compound, system, method, remark, shortest bond length Si-Ni [Å], longest bond length Si-Ni [Å], bond length Si-Si [Å], bond length Si-Si (to the adsorbate) [Å]
"NiSi(010) (clean surface, Pnma indexing, b = shortest axis)", "surface Si atom (bonded to 4 Ni and Si, and to Si of the adsorbate; 0.1 Å above the adsorbate-free surface's top heavy atom) beside reacted SiCl4 (split into Cl3Si (on Ni and Si) and Cl (on Si)), coverage 0.89 per nm²", r²SCAN+rVV10, "the thin slab distorts; the surface is metastable, as it has a lower form; other products may be lower", 2.27, 2.43, 2.48, 2.34